Simulation summary

Ti3Cu (Pm-3m, No. 221) by DFT-LDA → DOS near E_F (about ±0.2 eV) 1.724 states/eV per atom, Fermi velocity averaged over the Fermi surface 1.641 10⁵ m/s
TaHg3 (P-6m2, No. 187), same cell size and shape as TaAu3 by GGA-PBEsol → DOS near E_F (about ±0.2 eV) 0.501 states/eV per atom, Fermi velocity averaged over the Fermi surface 5.305 10⁵ m/s, shear modulus (VRH average) 57.85 GPa, Young's modulus E in the Hill approximation 160.6 GPa, C11 308.5 GPa, C12 222.1 GPa
MoNbV2C3 (R3m, No. 160) by HSE06 hybrid DFT → DOS near E_F (about ±0.2 eV) 0.403 states/eV per atom
Co4NiAl5 (P4/mmm, No. 123) by r2SCAN+rVV10 → DOS near E_F (about ±0.2 eV) 0.517 states/eV per atom
La4SnSbTe2 (P2/m, No. 10), same cell size and shape as La4SnAsTe2 by r2SCAN+SOC → DOS near E_F (about ±0.2 eV) 0.317 states/eV per atom
TiAu4 (I4/m, No. 87) by MS-B86bl → DOS near E_F (about ±0.2 eV) 0.605 states/eV per atom
LuGeTeO6 (P312, No. 149) by r2SCAN meta-GGA (remark: doubtful: the average over energy may be far from the value at the Fermi level itself, and can even change the other way) → DOS near E_F (about ±0.2 eV) 0.459 states/eV per atom
NdNi4Cu (Cmmm, No. 65), -1.5% biaxial strain parallel to (001) by GGA-PBEsol (remark: doubtful: the run may have ended in a false, metastable or unconverged electronic or spin state) → DOS near E_F (about ±0.2 eV) 1.857 states/eV per atom, degree of spin polarisation around E_F 66.51 %, total energy per atom referenced to zero strain -6.586 meV atom⁻¹
Ni3Pt (P63/mmc, No. 194) by r2SCAN meta-GGA → DOS near E_F (about ±0.2 eV) 1.015 states/eV per atom, degree of spin polarisation around E_F -71.96 %, maximum local spin moment 0.874 μB, orbital contribution to the magnetic moment of the most magnetic element 0.031 μB
SrWPO2 (P4/mmm, No. 123), under 4 GPa by MS2 → DOS near E_F (about ±0.2 eV) 0.250 states/eV per atom
Al5N2Sb3 (Cm, No. 8), same cell size and shape as Ga5N2Sb3 by WC → DOS near E_F (about ±0.2 eV) 0.134 states/eV per atom
AuCu4NiSn2 (Amm2, No. 38) by r2SCAN meta-GGA → DOS near E_F (about ±0.2 eV) 0.380 states/eV per atom
NbFe2 (Fd-3m, No. 227) by r2SCAN+rVV10 → DOS near E_F (about ±0.2 eV) 1.146 states/eV per atom, degree of spin polarisation around E_F 31.75 %, maximum local spin moment 2.166 μB
LaAg5 (F-43m, No. 216) by r2SCAN+SOC → DOS near E_F (about ±0.2 eV) 0.533 states/eV per atom
AuAg6 (R-3m, No. 166), under 5 GPa by r2SCAN meta-GGA → DOS near E_F (about ±0.2 eV) 0.262 states/eV per atom
HfNi4Zn (F-43m, No. 216) by SOGGA → DOS near E_F (about ±0.2 eV) 0.682 states/eV per atom
WRu2Co (Pmm2, No. 25) by r2SCAN+rVV10 → DOS near E_F (about ±0.2 eV) 0.749 states/eV per atom
Hf3Pd2Al3 (P-62m, No. 189) by HSE06 hybrid DFT → DOS near E_F (about ±0.2 eV) 0.434 states/eV per atom
TaW2Al (Fm-3m, No. 225), same cell size and shape as TaW2Cu by BEEF-vdW → DOS near E_F (about ±0.2 eV) 0.941 states/eV per atom, Fermi velocity averaged over the Fermi surface 4.229 10⁵ m/s
Pd6Se (R-3m, No. 166), under uniaxial strain of +2% in the [1-100] direction by AM05 (remark: doubtful: the average over energy may be far from the value at the Fermi level itself, and can even change the other way) → DOS near E_F (about ±0.2 eV) 0.836 states/eV per atom
YZr2Co3 (P4/mmm, No. 123) by EV93 (remark: doubtful) → DOS near E_F (about ±0.2 eV) 0.510 states/eV per atom, maximum local spin moment 1.049 μB
BaCaSnBiO6 (F-43m, No. 216), same cell size and shape as BaSrSnBiO6 by HSE06 hybrid DFT → DOS near E_F (about ±0.2 eV) 0.095 states/eV per atom
InAlTeO2 (Cm, No. 8) by HSE12s → DOS near E_F (about ±0.2 eV) 0.094 states/eV per atom
Fe2CoNiB4 (Amm2, No. 38), -1% biaxial strain parallel to (010) by r2SCAN meta-GGA → DOS near E_F (about ±0.2 eV) 0.327 states/eV per atom, degree of spin polarisation around E_F 23.46 %, maximum local spin moment 1.272 μB
Ni7Ge (Pmm2, No. 25) by MS1 → DOS near E_F (about ±0.2 eV) 0.782 states/eV per atom, degree of spin polarisation around E_F -50.69 %, maximum local spin moment 0.803 μB
Ta4VW (C2/m, No. 12), sheared by +0.75% between the [010] and [001] axes by vdW-DF2 → DOS near E_F (about ±0.2 eV) 1.252 states/eV per atom
Nb5Ag2 (I4/mmm, No. 139), -2.4% biaxial strain parallel to (110) by GGA-PBEsol → DOS near E_F (about ±0.2 eV) 0.837 states/eV per atom, total energy per atom referenced to zero strain 17.89 meV atom⁻¹, mean in-plane stress (negative in compression) -7.057 GPa
NiAg3O6 (Cmmm, No. 65), same cell size and shape as NiCu3O6 by r2SCAN+rVV10 → DOS near E_F (about ±0.2 eV) 0.668 states/eV per atom
Al4Se3S2 (C2/m, No. 12), same cell size and shape as In4Se3S2 by r2SCAN meta-GGA → DOS near E_F (about ±0.2 eV) 0.272 states/eV per atom
Mn2FeAl2B2 (Cmmm, No. 65) by GGA-PBEsol → DOS near E_F (about ±0.2 eV) 0.567 states/eV per atom
GeSbTe3 (P21/m, No. 11), sheared by +0.75% between the [010] and [100] axes by HSE06 hybrid DFT (remark: doubtful) → DOS near E_F (about ±0.2 eV) 0.409 states/eV per atom
C2CuN2Se2 (C2/m, No. 12), under 0.5 GPa by DFT-LDA → DOS near E_F (about ±0.2 eV) 0.336 states/eV per atom, maximum local spin moment 0.000 μB